According to DFT (r2SCAN), a dilute Zn impurity in ε-TaN in P-62m (remark: it replaces Ta) has a heat of solution at saturation of 1.70 eV and a change of volume of -0.9 Å³ per solute atom.
According to DFT (r2SCAN), the (0001) face of VFe4AlSi2 in R-3m (outermost layer Fe, subsurface Si) has a work function of 3.89 eV.
At the r²SCAN with HSE06 band edges level, a Zr atom occupying a Sc lattice site (ZrSc) in ScTaO4 in Pnc2 (remark: further charges may be stable) shows a transition level above valence band (+1/0) of 4.72 eV and a transition level below conduction band (+1/0) of 0.52 eV.
According to DFT (r2SCAN), the (102) face of In2Sn3S7 in P2_1/m (outermost layer S, subsurface S and InSnS2, from the bulk band edges) has an ionization energy of 5.30 eV.